Simulation summary

formula & space group & theory & density of states within about 0.4 eV of the Fermi level [states/eV per atom] \\
\hline
SnW3 & Pm-3n & HSE06 hybrid DFT & 0.404 \\